Calculated properties

formula, space group, method, compression modulus [GPa]
ScTiCu4GeAl, P4/mmm, PET-OMAD-S (machine-learned potential), 118
Ta4Hf3NbC4, P1, SevenNet-l3i5 (machine-learned potential), 203